Computed values

| compound | symmetry | theory | calculated energy band gap [eV] |
|---|---|---|---|
| RbAlP2O6Cl2 | P-3m1 | DD-r2SCANH with spin-orbit coupling | 8.86 |